First-principles data

We ran PET-OMAD-S (machine-learned potential) on a neutral Sb-on-In antisite (site 3 of 5) in In5GaP4Sb2 (Cm) (36-atom cell, from the pure elements) and found that its formation energy E_f is 1.51 eV.

We ran r2SCAN on a (11-20)-oriented surface of Ta4SnC2As (P-6m2) (d_slab = 4.9 Å) and found that its average nearest-neighbor distance is 2.266 Å, its film thickness measured between the outermost atomic centers is 4.224 Å and its minimum nearest-neighbour distance is 2.059 Å.

When SrYAgSe3 (P21/m) is calculated with HSE06, the calculated maximum gap around the Fermi energy is 1.740 eV and the calculated occupied-unoccupied gap is 1.740 eV.

When Ca2CdI6 (P-31m) is calculated with rVV10 (remark: without LO-TO splitting), the highest-frequency Γ mode without LO–TO splitting is 193 cm⁻¹.

When a (100)-oriented surface of NaCdPS4 (I-4) (d_slab = 12.8 Å) is calculated with TASK, the IP is 6.39 eV.

When a (110)-oriented surface of Mg2Y3Au2AgIn (Amm2) (d_slab = 5.8 Å) is calculated with r2SCAN, the surface energy per unit area is 1.24 J m-2.

When Rh2NiAl3 (P2/m) is calculated with HISS (remark: doubtful: the cells may differ in a second way, such as a distortion that only some of them made, so their differences needn't come from the stated change), the average DOS within approximately ±0.4 eV of the Fermi level is 0.196 states/eV per atom.

We ran r2SCAN+D3(BJ)-ATM on a neutral Cu monovacancy (V_Cu) (site 2 of 2) in Cu3AlS4 (I-42m) (40-atom host supercell) and found that its average DOS within approximately ±0.4 eV of the Fermi level is 0.641 states/eV per atom.